Simulation summary

Formula & Space group & System & Functional & Integrated spin magnetization in the atom's Voronoi volume [electrons] & net s-electron spin within the atom's projector augmented-wave sphere [electrons] & p-orbital spin population in the atom's PAW sphere [electrons] & d-projected spin magnetization within the atom's PAW sphere [electrons] \\
\hline
4H-SiC & P6$_3$mc, No. 186 & Sc–F complex (Sc$_{Si}$–F$_{C}$), 4H polytype, charge -1, spin 1/2, on the hexagonal site of Si and the quasi-cubic site of C, about Cs symmetry, nucleus: Si with 4 C at 1.88 to 1.90 Å, 5.18 Å from the atom with the most spin, mean of 2 alike & hybrid DFT (HSE06) & 0.020 & 0.003 & 0.005 & 0.004 \\